Formula, Symmetry, System, Method, Remark, Result
CoPd₇, No. 225, -, HSE12, doubtful, net magnetic moment μ 0.6 μ_B/atom
La₂Sc₂HfZrPt₄, No. 21, +4.5% shear strain between [100] and [001], PET-MAD-S 1.6 (machine-learned potential), -, strain energy per atom 5.048 meV atom⁻¹; shear component of the stress tensor 1.539 GPa